Calculated properties

Within GGA-PBEsol, the band of the C-Si stretch of SiH2 bonded to C and Cl (mixed with the skeletal bend at C bonded to four Si; one mode per cell) at the reacting site after the step SiH2Cl2(g) → SiH2Cl* + Cl* (at the two atoms of one dimer (bare Si and bare C)) on otherwise H-covered Si(001)-2×1 (2.4 nm² cell) (remark: not checked against measurements; the product may have lower forms) is found to have an IIR per cell (E ⊥ surface) of 58 km/mol.